DFT results

With r2SCAN molecular dynamics, we obtain for the recoil ejection of TiO from the surface of TiN(100) after 8.4 per nm² N-to-2 O replacements on the bare surface (kick along the outward normal to the group TiO as a whole with ligands that it shared with its neighbours, which has 1 Ti-N, 3 Ti-O and 2 O-Ti bonds to the surface and whose Ti lies 2.55 Å below the highest atom, 0.71 nm² cell at 0 K, one trajectory after a recoil of 12.57 eV) a magnetization integrated over the atomic spheres of the TiO at 8.77 fs of 0.58 μB, a magnetization integrated over the atomic spheres of the TiO at 18.26 fs of 0.79 μB, a magnetization integrated over the atomic spheres of the TiO at 28.79 fs of 0.86 μB, a magnetization integrated over the atomic spheres of the TiO at 41.56 fs of 0.97 μB, a magnetization integrated over the atomic spheres of the TiO at 54.63 fs of 1.20 μB and a magnetization integrated over the atomic spheres of the TiO at 74.28 fs of 1.16 μB.